optB88-vdW gives a silver-for-sodium substitution (AgNa) (site 1 of 2) in Na2Te2O7 in Imma (1 of 8 replaced) a net spin magnetic moment per cell of 0.000 μ_B and a maximum site-projected spin moment of 0.000 μ_B.
PBEsol+D3 predicts that a neutral hydrogen interstitial defect (H_{i}) in BaBr2 in P31m (27 atoms per supercell) has a net spin magnetic moment per cell of 1 μ_B and a maximum site-projected spin moment of 0.179 μ_B.
r²SCAN+D3(BJ) gives a neutral yttrium-on-lithium antisite defect (YLi) in Cs2LiYI6 in Fm-3m (40 atoms per supercell) (remark: doubtful) a net spin magnetic moment per cell of 0.500 μ_B and a maximum site-projected spin moment of 0.159 μ_B.
optPBE-vdW predicts that a manganese-for-vanadium substitution (Mn_{V}) in TiVCl6 in C2/m (1 of 4 replaced) has a net spin magnetic moment per cell of 1.999 μ_B and a maximum site-projected spin moment of 4.294 μ_B.
PBEsol gives a neutral calcium vacancy (VCa) (site 1 of 2) in CaF2 in P-62m (27 atoms per supercell) a net spin magnetic moment per cell of 2 μ_B and a maximum site-projected spin moment of 0.234 μ_B.
optB88-vdW gives Pt substituting for Ag in AgAlTe2 in I-42d (1 in 8) (remark: doubtful: the moment doesn't fit the electron count, so bands are partly filled on this k-mesh) a net spin magnetic moment per cell of 0.775 μ_B and a maximum site-projected spin moment of 0.313 μ_B.
AM05 gives a neutral sodium vacancy (VNa) in NaBa3SbO6 in R-3c (44 atoms per supercell) a net spin magnetic moment per cell of 0.940 μ_B and a maximum site-projected spin moment of 0.061 μ_B.
r2SCAN predicts that a titanium-for-scandium substitution (TiSc) (site 2 of 2) in YScO3 in R3 (1 of 8 replaced) has a net spin magnetic moment per cell of 1 μ_B and a maximum site-projected spin moment of 0.690 μ_B.
GAM gives a neutral titanium vacancy (VTi) in MnTiF6 in R-3 (32 atoms per supercell) a net spin magnetic moment per cell of 16 μ_B and a maximum site-projected spin moment of 4.341 μ_B.
r2SCAN gives a gold-for-aluminum substitution (AuAl) (12-fold site) in Fe5Al8 in I-43m (1 of 16 replaced) (remark: doubtful) a net spin magnetic moment per cell of 17.66 μ_B.
r²SCAN+rVV10 gives a neutral scandium vacancy (VSc) (site 2 of 2) in Sc2PbZrO6 in R3 (70 atoms per supercell) a net spin magnetic moment per cell of 1 μ_B and a maximum site-projected spin moment of 0.203 μ_B.
rVV10 gives an iodine-for-selenium substitution (ISe) in ordered GeS1.5Se0.5 in Cm (1 of 6 replaced) (remark: doubtful: the moment doesn't fit the electron count, so bands are partly filled on this k-mesh) a net spin magnetic moment per cell of 0.763 μ_B and a maximum site-projected spin moment of 0.092 μ_B.
r²SCAN+rVV10 predicts that As substituting for O in ZnAlNO in Pmc21 (1 in 8) has a net spin magnetic moment per cell of 1 μ_B and a maximum site-projected spin moment of 0.304 μ_B.
vdW-DF predicts that a sodium-for-indium substitution (NaIn) in orthorhombic perovskite LaInO3 (1 of 8 replaced) has a net spin magnetic moment per cell of 1.998 μ_B and a maximum site-projected spin moment of 0.161 μ_B.
r2SCAN gives a titanium-for-chromium substitution (TiCr) in KCrS2 in R3m (1 of 7 replaced) a net spin magnetic moment per cell of 19 μ_B and a maximum site-projected spin moment of 2.981 μ_B.
SOGGA predicts that a cobalt-for-platinum substitution (CoPt) (next to 4 Cu and 8 Pt) in Pt6CuSb in P4/mmm (1 of 24 replaced) (remark: doubtful) has a net spin magnetic moment per cell of 3.34 μ_B.
vdW-DF gives an arsenic-for-tellurium substitution (AsTe) in MgTe in R-3m (1 of 14 replaced) a net spin magnetic moment per cell of 0.998 μ_B and a maximum site-projected spin moment of 0.479 μ_B.
PBEsol predicts that Zn substituting for B in RaB2PbO6 in R-3 (1 in 8) has a net spin magnetic moment per cell of 1 μ_B and a maximum site-projected spin moment of 0.184 μ_B.
PBEsol gives a titanium-for-scandium substitution (TiSc) (8-fold site) in Sc3Zn2In in P4/mmm (1 of 12 replaced) (remark: doubtful) a net spin magnetic moment per cell of 0.076 μ_B.
vdW-DF-cx gives a neutral arsenic vacancy (VAs) in IrAsTe in Pmn21 (24 atoms per supercell) (remark: doubtful) a net spin magnetic moment per cell of 0.115 μ_B and a maximum site-projected spin moment of 0.025 μ_B.
PBEsol predicts that a germanium-for-gallium substitution (GeGa) (site 2 of 4) in ordered GaP0.125As0.875 in R3 (1 of 16 replaced) (remark: doubtful) has a net spin magnetic moment per cell of 0.404 μ_B and a maximum site-projected spin moment of 0.042 μ_B.
r2SCAN predicts that a silver-for-cadmium substitution (AgCd) (site 2 of 3) in ordered Mg0.125Cd0.875S in P3m1 (1 of 14 replaced) (remark: doubtful: the moment doesn't fit the electron count, so bands are partly filled on this k-mesh) has a net spin magnetic moment per cell of 0.816 μ_B and a maximum site-projected spin moment of 0.165 μ_B.
r2SCAN gives a gold-for-palladium substitution (AuPd) in Cs2PdSb2 in C2/c (1 of 6 replaced) a net spin magnetic moment per cell of 1 μ_B and a maximum site-projected spin moment of 0.072 μ_B.
PBEsol gives Ir substituting for Sr in SrCu2O2 in I41/amd (25% Ir) (remark: doubtful: it relaxed to a cell whose proportions differ from the given one's by over 8%) a net spin magnetic moment per cell of 3 μ_B and a maximum site-projected spin moment of 1.089 μ_B.